compound	symmetry	system	theory	remark	result	observed
AgCuAl	No. 107	-	LDA (VWN)	-	density of states within about 0.2 eV of the Fermi level 0.226 states/eV per atom; mean Fermi velocity 10.97 10⁵ m/s	-
PtCu2	No. 189	-	r2SCAN	-	density of states within about 0.2 eV of the Fermi level 0.395 states/eV per atom	-
ZnCuSb2	No. 38	-	MS-PBEl	-	density of states within about 0.2 eV of the Fermi level 0.312 states/eV per atom; mean Fermi velocity 10.18 10⁵ m/s	-
discandium carbide (Sc2C)	No. 164	(0001) in-plane biaxial strain of -1%	LDA	-	density of states within about 0.2 eV of the Fermi level 0.917 states/eV per atom; mean Fermi velocity 2.085 10⁵ m/s	-
HfV5Sn2	No. 115	-	PBEsol	-	density of states within about 0.2 eV of the Fermi level 1.250 states/eV per atom	-
Zr4PtGa	I422	-	LDA	-	density of states within about 0.2 eV of the Fermi level 0.962 states/eV per atom	-
MoCu2	No. 139	-	PBEsol	-	density of states within about 0.2 eV of the Fermi level 0.617 states/eV per atom; mean Fermi velocity 5.403 10⁵ m/s; shear modulus (Hill average) 72.51 GPa; Young's modulus (Hill average) 194.6 GPa; elastic constant C11 304.8 GPa; elastic constant C12 143.6 GPa	-
SrCaCu2Ga2	No. 164	-	WC	-	density of states within about 0.2 eV of the Fermi level 0.715 states/eV per atom	-
Ta2W2Mo	No. 107	+3% [100] uniaxial strain, lateral dimensions fixed	PBEsol	-	density of states within about 0.2 eV of the Fermi level 0.514 states/eV per atom; energy relative to the unstrained cell 19.24 meV/atom; uniaxial stress, positive in tension 12.12 GPa	-
ZrTaNb	No. 156	-	HSE06	-	density of states within about 0.2 eV of the Fermi level 1.034 states/eV per atom; mean Fermi velocity 3.296 10⁵ m/s	-
Hg7Cu	No. 69	keeping the Ag7Cu lattice	HSE06	doubtful	density of states within about 0.2 eV of the Fermi level 0.307 states/eV per atom	-
BaLaO	No. 129	-	HSE06	-	density of states within about 0.2 eV of the Fermi level 0.842 states/eV per atom; shear modulus (Hill average) 10.45 GPa; Young's modulus (Hill average) 27.02 GPa; elastic constant C11 56.40 GPa; elastic constant C12 0.78 GPa; elastic constant C13 11.93 GPa	-
ScNi2Al	No. 194	-	PBEsol+SOC	-	density of states within about 0.2 eV of the Fermi level 0.777 states/eV per atom	-
β1-Cu3Al	Fm-3m	+1% biaxial strain in the (111) plane	PBEsol	-	density of states within about 0.2 eV of the Fermi level 0.269 states/eV per atom; mean Fermi velocity 11.68 10⁵ m/s; energy relative to the unstrained cell 2.521 meV/atom; mean in-plane stress, positive in tension 3.379 GPa	-
Ti6GaN	No. 148	-	vdW-DF3-opt1	-	density of states within about 0.2 eV of the Fermi level 1.007 states/eV per atom	-
D03-ordered triiron aluminide	-	(001) in-plane biaxial strain of +1%	WC	-	density of states within about 0.2 eV of the Fermi level 0.945 states/eV per atom; mean Fermi velocity 2.489 10⁵ m/s; spin polarisation near the Fermi level -44.83 %; largest spin moment on one atom 2.386 μB	unstrained Fe3Al (D03, Fm-3m): ordered moment 1.46 μB (for Fe, 298 K, A site, neutron diffraction)